First-principles data

Q: What does PET-OMAD-S (machine-learned potential) give for LaPdGe2Si (space group I4mm)?
A: The elastic constant C44 is 40.69 GPa, the Poisson's ratio (Hill average) is 0.339, the longitudinal speed of sound in a polycrystal is 4.467 km/s, the transverse speed of sound in a polycrystal is 2.207 km/s and the elastic Debye temperature is 276.3 K.

Q: What does SevenNet-l3i5 (machine-learned potential) give for ScMn4P2 (space group P4_2/mnm)?
A: The elastic constant C44 is 87.28 GPa, the Poisson's ratio (Hill average) is 0.351, the longitudinal speed of sound in a polycrystal is 6.694 km/s, the transverse speed of sound in a polycrystal is 3.209 km/s and the elastic Debye temperature is 463.9 K.

Task: estimate the DFT (PBEsol) result for Sr3Ni (space group P6_322).
Answer: elastic constant C44 12.03 GPa, Poisson's ratio (Hill average) 0.241, longitudinal speed of sound in a polycrystal 3.211 km/s, transverse speed of sound in a polycrystal 1.876 km/s and elastic Debye temperature 183.1 K

Task: estimate the PET-OMAD-S (machine-learned potential) result for InAl3BAs5 (space group R3m).
Answer: elastic constant C44 30.49 GPa, Poisson's ratio (Hill average) 0.288, Vickers hardness (empirical estimate) 5.220 GPa, longitudinal speed of sound in a polycrystal 5.152 km/s, transverse speed of sound in a polycrystal 2.811 km/s and elastic Debye temperature 332.8 K

Task: estimate the PET-MAD-S 1.6+D3(BJ) (machine-learned potential) result for Bi2PoSe2 (space group R3m).
Answer: elastic constant C44 19.30 GPa and Poisson's ratio (Hill average) 0.288

Q: What does MACE-MPA-0 (machine-learned potential) give for MgNi2Ga (space group P4/mmm)?
A: The elastic constant C44 is 76.64 GPa and the Poisson's ratio (Hill average) is 0.336.

Q: What does PET-OMat-S (machine-learned potential) give for Cs5AgBr4 (space group I4/mmm)?
A: The elastic constant C44 is 2.63 GPa, the Poisson's ratio (Hill average) is 0.285, the longitudinal speed of sound in a polycrystal is 2.041 km/s, the transverse speed of sound in a polycrystal is 1.119 km/s and the elastic Debye temperature is 99.72 K.

Task: estimate the PET-OMat-S (machine-learned potential) result for MgCuSb (space group P6_3mc).
Answer: elastic constant C44 21.40 GPa, Poisson's ratio (Hill average) 0.343, longitudinal speed of sound in a polycrystal 4.011 km/s, transverse speed of sound in a polycrystal 1.961 km/s and elastic Debye temperature 241.7 K

Q: What does SevenNet-l3i5 (machine-learned potential) give for ordered In0.5Al0.5As0.5Sb0.5 (space group P3m1)?
A: The elastic constant C44 is 16.78 GPa, the Poisson's ratio (Hill average) is 0.323, the longitudinal speed of sound in a polycrystal is 3.997 km/s, the transverse speed of sound in a polycrystal is 2.044 km/s and the elastic Debye temperature is 219.7 K.

Q: What does MACE-MPA-0 (machine-learned potential) give for LaRhGe (space group P6_3/mmc)?
A: The elastic constant C44 is 25.78 GPa, the Poisson's ratio (Hill average) is 0.390, the longitudinal speed of sound in a polycrystal is 3.629 km/s, the transverse speed of sound in a polycrystal is 1.542 km/s and the elastic Debye temperature is 183.2 K.

Q: What does SevenNet-0 (machine-learned potential) give for Ti3MoGa2 (space group P4/mmm)?
A: The elastic constant C44 is 35.42 GPa, the Poisson's ratio (Hill average) is 0.423, the longitudinal speed of sound in a polycrystal is 4.891 km/s, the transverse speed of sound in a polycrystal is 1.786 km/s and the elastic Debye temperature is 239.1 K.

Task: estimate the PET-OMat-S (machine-learned potential) result for CaRhCoP2 (space group I-4m2).
Answer: elastic constant C44 77.45 GPa, Poisson's ratio (Hill average) 0.259, longitudinal speed of sound in a polycrystal 5.837 km/s, transverse speed of sound in a polycrystal 3.329 km/s and elastic Debye temperature 445.9 K

Task: estimate the PET-MAD-S 1.6 (machine-learned potential) result for MgYPt2 (space group P4/mmm) (remark: doubtful: it relaxed to a cell whose proportions differ from the given one's by over 8%).
Answer: elastic constant C44 47.04 GPa, Poisson's ratio (Hill average) 0.346, longitudinal speed of sound in a polycrystal 3.669 km/s, transverse speed of sound in a polycrystal 1.780 km/s and elastic Debye temperature 224.6 K

Task: estimate the PET-OMat-S (machine-learned potential) result for SrZnSb2 (space group I4/mmm).
Answer: elastic constant C44 17.83 GPa, Poisson's ratio (Hill average) 0.277, longitudinal speed of sound in a polycrystal 3.255 km/s, transverse speed of sound in a polycrystal 1.808 km/s and elastic Debye temperature 196.5 K

Q: What does MACE-MPA-0 (machine-learned potential) give for LaPd7As2 (space group I4/mmm)?
A: The elastic constant C44 is 29.16 GPa, the Poisson's ratio (Hill average) is 0.376, the longitudinal speed of sound in a polycrystal is 3.999 km/s, the transverse speed of sound in a polycrystal is 1.784 km/s and the elastic Debye temperature is 228.7 K.

Q: What does DFT (PBEsol) give for SrRh2SiGe (space group P4/nmm)?
A: The elastic constant C44 is 53.45 GPa, the Poisson's ratio (Hill average) is 0.335, the longitudinal speed of sound in a polycrystal is 5.075 km/s, the transverse speed of sound in a polycrystal is 2.526 km/s and the elastic Debye temperature is 323.7 K.

Q: What does DFT (PBEsol) give for Ba3MoO6 (space group R-3)?
A: The elastic constant C44 is 17.19 GPa, the Poisson's ratio (Hill average) is 0.382, the longitudinal speed of sound in a polycrystal is 4.598 km/s, the transverse speed of sound in a polycrystal is 2.007 km/s and the elastic Debye temperature is 257.8 K.

Task: estimate the rVV10 result for TaSe2H (space group Cm).
Answer: elastic constant C44 11.54 GPa and Poisson's ratio (Hill average) 0.257

Q: What does PET-OMat-S (machine-learned potential) give for AlIn2Ga3PAs5 (space group R3)?
A: The elastic constant C44 is 28.58 GPa, the highest zone-centre vibration of the computed cell is 357.1 cm⁻¹, the energy of mixing from In3Ga3PAs5 and Al3Ga3PAs5 in the R3 structure is -0.004 meV/atom, the Poisson's ratio (Hill average) is 0.259, the Vickers hardness (empirical estimate) is 5.005 GPa and the longitudinal speed of sound in a polycrystal is 4.605 km/s.

Task: estimate the MACE-MPA-0 (machine-learned potential) result for VCr8 (space group I4/mmm).
Answer: elastic constant C44 92.87 GPa, Poisson's ratio (Hill average) 0.273, longitudinal speed of sound in a polycrystal 7.370 km/s, transverse speed of sound in a polycrystal 4.120 km/s and elastic Debye temperature 597.0 K

Q: What does MACE-MPA-0 (machine-learned potential) give for SrRuAlO6 (space group P312)?
A: The elastic constant C44 is 25.92 GPa, the Poisson's ratio (Hill average) is 0.334, the longitudinal speed of sound in a polycrystal is 5.489 km/s, the transverse speed of sound in a polycrystal is 2.744 km/s and the elastic Debye temperature is 383.3 K.

Q: What does PET-OMat-S (machine-learned potential) give for Ca2RhAl3 (space group P6_3/mmc)?
A: The elastic constant C44 is 48.40 GPa, the Poisson's ratio (Hill average) is 0.240, the longitudinal speed of sound in a polycrystal is 5.816 km/s, the transverse speed of sound in a polycrystal is 3.402 km/s and the elastic Debye temperature is 413.8 K.

Q: What does DFT (PBEsol) give for HfRhCuAl (space group F-43m)?
A: The elastic constant C44 is 56.07 GPa, the Poisson's ratio (Hill average) is 0.388, the longitudinal speed of sound in a polycrystal is 4.726 km/s, the transverse speed of sound in a polycrystal is 2.019 km/s and the elastic Debye temperature is 275.1 K.

Q: What does SevenNet-l3i5 (machine-learned potential) give for BaIrRhSi2 (space group I-4m2)?
A: The elastic constant C44 is 34.89 GPa, the Poisson's ratio (Hill average) is 0.291, the longitudinal speed of sound in a polycrystal is 3.916 km/s, the transverse speed of sound in a polycrystal is 2.125 km/s and the elastic Debye temperature is 257.0 K.